ordered ZnS₀.₈Te₀.₂ (space group P3m1, No. 156), uniaxially strained by -1% along [1-100]
functional: HSE12s
volume: 21.6 Å³/atom

Ti₃Cd₂ (space group R-3m, No. 166)
functional: DFT-r2SCAN
remark: without LO-TO splitting
highest zone-center phonon: 224 cm-1